First-principles data

formula & system & functional & remark & fragmentation energy at 0 K [eV] \\
\hline
gas-phase dissociation ScEt2(NH2)⁻ (rearranged) → ScEt(NH2) + C2H5⁻ & - & ωB97M-V//ωB97X-D3(BJ) & not checked against measurements & 3.31 \\
gas-phase dissociation Hf(NMe2)4⁺ → Hf(NMe2)3 + NMe2⁺ (rearranged) & - & ωB97M-V//ωB97X-D3(BJ) & not checked against measurements & 2.96 \\
gas-phase dissociation Mg(OH)(dmap)⁻ → Mg(OH)⁻ + dmap & dmap: 1-dimethylamino-2-propoxo & ωB97M-V//ωB97X-D3(BJ) & not checked against measurements; the ion is at best metastable; a dipole-bound anion wouldn't show in this basis & 3.48 \\
dissociation of gaseous VCl$_3$(NiPr$_2$)⁺ into VCl$_2$(NiPr$_2$) and Cl⁺ & - & ωB97M-V//ωB97X-D3(BJ) & not checked against measurements; the double hybrid and the other functionals disagree; the ion is at best metastable & 7.79 \\